fluorinated α-Al2O3(0001) with 10.2 F/nm², ligand transfer F* + Al(CH3)3 → CH3* + AlF(CH3)2, which hands CH3 to a top Al atom (originally bonded to 2 O and 2 F), surface area of 1.37 nm² per cell / RPBE//r²SCAN+rVV10 (remark: not checked against measurements; the starting site has a lower form) / E(most strongly bound state found) − E(separated reactants) -1.42 eV / reaction energy from the most strongly bound state found to the separated products 1.03 eV